With PBEsol, we obtain for Pca2₁ ZrO$_{2}$ with Gd on 12.5% and Ta on 12.5% of the cation sites (σ = 0, single SQS configuration, Zr$_{24}$Gd$_{4}$Ta$_{4}$O$_{64}$) (remark: not checked against measurements) a mean electronic dielectric constant of 5.51. Calculations on polar orthorhombic Hf$_{0.5}$Zr$_{0.5}$O$_{2}$ whose cation sites are 3.12% La and 3.12% Al, with 1.56% of the O sites vacant to compensate (no applied stress, Hf$_{15}$Zr$_{15}$LaAlO$_{63}$ quasirandom supercell (one configuration), homogeneous reversal via polar-spacer layer interchange) with r2SCAN (remark: not checked against measurements; another path to the same state is lower) yield an activation barrier for ferroelectric switching of 56.7 meV per formula unit.